| formula | case | functional | remark | result |
|---|---|---|---|---|
| free-standing (011) slab of polar orthorhombic (Pca21) Hf0.5Zr0.5O2 with 8 cation layers | polar c axis, alternating Hf and Zr planes, 1 O per 37 Å² cell on each surface replaced by 2 Cl apiece, surfaces labeled by the as-cut polarization | r2SCAN+rVV10 | not checked against measurements | energy of the uncleaved crystal above the bulk monoclinic phase (space group P21/c) 38.7 meV per cation |
| the gas-phase dissociative ionization e⁻ + CBr3I → CBr2I + Br⁺ + 2 e⁻ | - | CCSD(T)//ωB97X-D3(BJ) | - | reaction threshold energy from thermochemistry at 0 K 13.90 eV |
| the gas-phase reaction SeMe(NiPr2) → SeMe + NiPr2 | - | CCSD(T)//PBE0-D3(BJ) | not checked against measurements | bond dissociation enthalpy, ΔH_298 197.7 kJ/mol |
| wurtzite-structure Al0.75Sc0.25N with 2.08% of its cation sites occupied by B | cell and ions relaxed to zero stress, one Al35Sc12BN48 SQS cell, single ferroelectric domain | PBEsol | not checked against measurements | e33 piezoelectric coefficient 2.40 C/m²; e31 piezoelectric coefficient -0.75 C/m²; e15 piezoelectric coefficient -0.26 C/m²; effective piezoelectric stress coefficient e31,f of a clamped film -2.14 C/m² |
| V_O in a-In-Ga-Zn-O (In:Ga:Zn = 1:2:1) | Δμ = 0 relative to ½O2, EF = CBM, sample 2 with 171 atoms | HSE06 (relaxed in HSE06) | a learned potential made the glass; not checked against measurements; corrected for the glass's own relaxation | site-minimum formation energy, charge +2 2.18 eV |
| a-SiO2 with a surface OH coverage of 4.1 per nm² | reaction O-H* + SnCl4 → O-SnCl3* + HCl, 1.45 nm² surface unit cell | ωB97M-V//r2SCAN+rVV10 with a CCSD(T) cluster correction | not checked against measurements; one patch of a glass that a learned potential made; the slab has a lower form | reaction energy with the products still adsorbed, referenced to the separated reactants -0.07 eV; E(separated products) − E(separated reactants) 0.20 eV; desorption energy E_des of the gas-phase product 0.26 eV |
| amorphous In-Ga-Zn-O (In:Ga:Zn = 5:1:6) | O atom (neighbours Zn at 1.97 Å (which has 4 O), Zn at 2.06 Å (5 O), In at 2.09 Å (6 O)), pristine, quenched model 3, 1 eV broadening, energies calibrated against the measured ZnO peak | r2SCAN with a full core hole | such values missed their lab check; a learned potential made the glass | O K-edge XAS peak position (5th of 5 peaks) 546.2 eV |
| fluorinated bixbyite In2O3(111), with 3.4 F per nm² | ligand transfer F* + HCl → Cl* + HF, which hands Cl to a top In atom (originally bonded to 3 O and 3 F), 1.78 nm² cell | r2SCAN+rVV10 | not checked against measurements | pre-reaction adsorption energy, negative for a bound state -0.22 eV; energy of reaction between the separated reactants and the separated products -0.39 eV; ΔE from separated reactants to adsorbed products, prior to desorption -1.49 eV; desorption energy of the product molecule 1.10 eV |